| Formula | Symmetry | Theory | Formation enthalpy [eV atom⁻¹] |
|---|---|---|---|
| GaTi3O8 | Immm | r²SCAN | -2.81 |